First-principles data

Calculations on zinc-site carbon in B4 OZn (Δμi = 0 for all elements, relative to the elemental phases) with HSE06 hybrid DFT (remark: not checked against measurements) yield a formation energy with Fermi level in mid gap of 2.02 eV, a most stable charge with Fermi level in mid gap of 2 e and a formation energy with Fermi level at valence band top (charge +2) of -0.53 eV.
With harmonic transition-state theory on optB88-vdW//rev-vdW-DF2, we obtain for the reaction TaBr5* + Si* → TaBr4* + SiBr* on Si-terminated TaSi2(10-12) (remark: the same calculation in rev-vdW-DF2 missed its lab check on barriers; the barrier may be far too high, as the path may not begin at the reactant's lowest pose) a log10 of the forward rate constant in s⁻¹ (200 °C, per site at unit coverages) of 1.6, a log10 of the forward rate constant in s⁻¹ (300 °C, per site at unit coverages) of 3.6, a log10 of the forward rate constant in s⁻¹ (400 °C, per site at unit coverages) of 4.9 and a log10 of the backward rate constant in s⁻¹ (300 °C, per site at unit coverages) of -2.3.
With DFT (PBEsol), we obtain for the Σ59 (553)[1-10] symmetric tilt grain boundary in CsCl-type NiAl (remark: not checked against measurements) a work of separation of 3.38 J/m².
Calculations on the gas-phase dissociation CFBrI2 → CBrI2 + F with ωB97M-V//ωB97X-D3(BJ) (remark: not checked against measurements) yield a bond dissociation energy at 0 K of 4.35 eV.
With DFT (PBEsol), we obtain for Sc randomly substituted for Al in Al2Sc in Fd-3m (5.9 defects per 100 lattice sites, i.e. 9% of the Al sublattice) a density of states at the Fermi level of 0.71 states/(eV atom).
Calculations on zirconium-site tantalum in ordered Hf0.5Zr0.5O2 in P-1 (ordered alloy, chemical potentials referenced to the elemental phases) with r2SCAN with HSE06 band edges (remark: not checked against measurements) yield a formation energy with Fermi level in mid gap of 1.40 eV and a most stable charge with Fermi level in mid gap of 1 e.
Calculations on the gas-phase dissociative electron attachment e⁻ + MgH(OMe) → MgH⁻ + OCH3 with r2SCAN-D4//ωB97X-D3(BJ) (remark: not checked against measurements) yield a thermochemical threshold energy at 0 K of 3.16 eV.
Calculations on the reactant complex of the gas-phase ligand exchange WO2Cl2 + AlI3 → WO2ClI + AlClI2 (singlet) with PBE0-D3(BJ)//ωB97X-D3(BJ) (remark: not checked against measurements) yield an enthalpy at 298 K relative to the separated reactants of -104.9 kJ/mol.
Calculations on gallium-site calcium in beta-Ga2O3 in C2/m (octahedral Ga site, -1 charge state, free-carrier scattering neglected, defect concentration 1×10²⁰ cm⁻³, directionally averaged) with r2SCAN + T-matrix and Boltzmann transport (remark: this method missed its lab check on dopants that give free carriers; the defect's scattering is probably a little low; probably a little high, from the phonon mesh) yield a reduction of the lattice thermal conductivity at 300 K of 11 % and an added thermal resistivity at 300 K of 6.8 m K/kW.
Calculations on the HfCl4···SiH3OSiOSiH3 pre-reactive complex leading to Hf(SiCl(OSiH3)2)Cl3 in the gas phase (singlet; second reactant: a molecular model of a twofold Si, which is a silylene; surface modeled: silica) with ωB97X-D3(BJ) yield an entropy at 298 K and 1 bar relative to the separated reactants of -194.8 J/(mol K), a Hf-O distance (additional bond between the two reactants) of 2.19 Å, a Hf-O Mayer bond order (additional bond between the two reactants) of 0.45, a Hf-H distance (additional bond between the two reactants) of 2.27 Å, a Hf-H Mayer bond order (additional bond between the two reactants) of 0.18 and a total Hirshfeld charge on the first reactant's atoms of -0.10 e.
With r2SCAN+rVV10, we obtain for anatase-phase TiO2 with 2 Ga substituted for Ti and 1 O atom removed in a cell of 12 formula units (space group C2/m, lowest-energy configuration sampled, fully relaxed at zero pressure, a ≤ b in the parent anatase frame) (remark: not checked against measurements) a lattice constant a of 3.688 Å, a lattice constant b of 3.805 Å, a lattice constant c of 9.810 Å, a volume per formula unit of 34.40 Å³ and a largest deviation of a cell angle from 90° of 1.4 degrees.
With transition-state theory on HSE06-D3(BJ)//r2SCAN+rVV10, we obtain for the reaction TiBr4 → TiBr3* + Br* (opening one of the surface's Si-Si bonds) on Si(100)-(2×1) with two H per dimer, one on each dimer atom (1.18 nm² surface unit cell, gas-phase pressure of 10 Pa) (remark: r2SCAN+rVV10 missed its lab check on sticking probabilities; with estimated vibrations) a log10 of the rate constant of the reaction from the adsorbed state in s⁻¹ (250 °C) of -0.2.
With optB88-vdW//rev-vdW-DF2, we obtain for the reaction Al(Me-amd)* → Al* + Me-amd* on Al-terminated θ-CuAl2(001) precovered with 8.2 N per nm² (1.46 nm² cell, Me-amd: N,N'-dimethylacetamidinate) (remark: this method puts whole depositions too far uphill; the surface itself rearranges; the layer rearranges into a higher form than its reference, and a lower one may exist; an adsorbed atom has sunk below the surface; the search may have missed a lower arrangement of the layer; may include a further rebuilding of the surface) a reaction energy (each species adsorbed separately) of -0.41 eV.
With LAK on r2SCAN geometries, we obtain for an O atom (bonded to 1 Ga and 2 Zn; 3.14 Å from the defect) at interstitial H (charge +1; as a hydroxyl; nearest metals Zn at 2.5 Å, Zn at 2.5 Å, In at 2.6 Å, Zn at 2.7 Å and Ga at 3.1 Å) in InGaZnO4 (amorphous) (remark: such values missed their lab check; a learned potential made the glass; includes a lasting rearrangement of the glass) a quadrupole coupling C_Q of ¹⁷O of 4.76 MHz.
Calculations on AlEt3 adsorbed on α-cristobalite SiO2(101) with 4.9 single silanols per nm² (non-dissociative adsorption, θ = 0.61 nm⁻²) with HSE06-D3//r2SCAN+rVV10 (remark: the same calculation in r2SCAN+rVV10 missed its lab check; counts from the monomer, though the vapour can be largely dimers) yield an adsorption energy (negative if bound) of -1.36 eV.
Calculations on the initial uptake of (cyclopentadienyl)tris(dimethylamido)hafnium after the inhibitor 2,2,6,6-tetramethyl-3,5-heptanedione (enol) (100 Pa; a layer with a one-molecule gap in each cell wherever it stays) on bare Cu(111) versus amorphous HfO2 with 6.7 OH per nm² (precursor at 10 Pa) with transition-state theory on r2SCAN+rVV10 (no better than guessing on published processes) (remark: this method missed its lab check on sticking probabilities; first steps on ideal surfaces, not a film's selectivity; one patch of a glass that a learned potential made; this approach missed its lab check on selectivity; uptake on Cu(111) may be too high) yield a log10 of the uptake rate on Cu(111) over that on HfO2 (150 °C) of 0.0.
With LAK on r2SCAN geometries, we obtain for a Ga atom (neighbours O at 1.81, 1.84, 1.93 and 2.15 Å; H at 1.72 Å; nearest metal Ga at 2.80 Å; 1.72 Å from the defect) at an O vacancy holding two H (charge +2; as one H on metal and a hydroxyl; the missing O was bonded to 4 Ga; nearest metals Ga at 1.8 Å, Ga at 2.0 Å, Ga at 2.2 Å, Ga at 2.2 Å and Ga at 3.3 Å) in amorphous In-Ga mixed oxide with a molar In-to-Ga ratio of 1:2 (remark: such values missed their lab check; a learned potential made the glass) a quadrupole coupling C_Q of ⁷¹Ga of -26.0 MHz and a field-gradient asymmetry η of 0.53.
Calculations on the gas-phase reaction WOF4 → WF4 + O with r2SCAN-D4//PBE0-D3(BJ) (remark: not checked against measurements) yield a reaction enthalpy at 298 K of 726.9 kJ/mol.
With r2SCAN ΔSCF on r2SCAN+rVV10 geometries, we obtain for a surface Cu atom (bonded to 9 Cu, and to C of the adsorbate; level with the adsorbate-free surface's top heavy atom; one of 3 alike) beside reacted (3-dimethylaminopropyl)dimethylindium (split into C6H15InN (on Cu) and CH3 (on Cu)) on bare Cu(111) (coverage 1.14 per nm²) (remark: its lab check passed, but had no case like this; other products may be lower) a core-level Cu 2p3/2 binding energy (from the Fermi level, calibrated to one measured line) of 932.65 eV, a core-level Cu 2p3/2 binding-energy shift (relative to the substrate's own line) of -0.16 eV, an initial-state part of the Cu 2p3/2 shift (relative to the substrate's own line) of -0.14 eV and a final-state (screening) part of the Cu 2p3/2 shift (relative to the substrate's own line) of -0.02 eV.
With r2SCAN meta-GGA, we obtain for oxygen-site carbon in Al2MgO4 spinel in Fd-3m (remark: this charge state isn't settled) a distance from the C atom to its nearest neighbour, O (charge +4) of 1.30 Å, a displacement of the C atom from the lattice site (charge +4) of 1.53 Å, a distance from the C atom to its nearest neighbour, O (charge +3) of 1.43 Å, a displacement of the C atom from the lattice site (charge +3) of 1.34 Å, a distance from the C atom to its nearest neighbour, Mg (charge +1) of 2.15 Å and a displacement of the C atom from the lattice site (charge +1) of 0.19 Å.
Calculations on an inhibitor layer of 3-hexyne (bound by hexyne + H* → C6H11*) on amorphous Ta2O5 surface bearing 4.7 OH groups per nm² (cell footprint 1.27 nm²) with HSE06-D3(BJ)//r2SCAN+rVV10 (remark: r2SCAN+rVV10 missed its lab check on layers' densities and losses; one patch of a glass that a learned potential made; the slab has a lower form; this layer may not form) yield a saturation coverage (until sites run out or further molecules gain over 0.6 eV less than the first) of 3.1 molecules per nm².
Calculations on the reaction COOH* → CO* + OH* on Si-terminated CoSi2(111) with RPBE//rev-vdW-DF2 yield an activation barrier from the adsorbed reactant of 0.72 eV.
Calculations on the formation of MoN* and O* from MoON* on the Mo/N-terminated β-Mo2N(001) slab with rev-vdW-DF2 (remark: this method missed its lab check) yield an activation barrier from the adsorbed reactant of 1.22 eV.
With transition-state theory on r2SCAN+rVV10, we obtain for the reaction WCl5 → WCl3* + Cl* + Cl* (in which further bonds part too) on Ru(0001) (clean surface) (1.01 nm² surface unit cell, gas-phase pressure of 10 Pa) (remark: this method missed its lab check on sticking probabilities; other bonds change too) a log10 of the net rate per site in s⁻¹, ignoring competing reactions (150 °C) of 4.1, a log10 of the net rate per site in s⁻¹, ignoring competing reactions (250 °C) of 4.1, a log10 of the net rate per site in s⁻¹, ignoring competing reactions (350 °C) of 4.0 and a log10 of the net rate per site in s⁻¹, ignoring competing reactions (450 °C) of 4.0.